First-principles data

(101)-oriented alpha-cristobalite SiO2 with a silanol number of 4.9 OH/nm2 (all single silanols), reaction O-H* + SiH3Me → O-SiH2Me* + H2 (first ligand exchange), 1.63 nm² supercell by transition-state theory on HSE06-D3(BJ)//r2SCAN+rVV10 with a ωB97M-V cluster correction (remark: r2SCAN+rVV10 missed its lab check on barriers) -> log10 of the rate constant (s⁻¹) for reaction from the adsorbed state at 300 °C -3.5, log10 of the rate constant (s⁻¹) for reaction from the adsorbed state at 400 °C -1.3